First-principles data

Formula	Space group	System	Method	ΔE_sub [eV]
Y₂IrIn	P4/mmm	Hg incorporated on the In sublattice (Hg_In), 1 out of 8	PET-MAD-S 1.6 (machine-learned potential)	0.10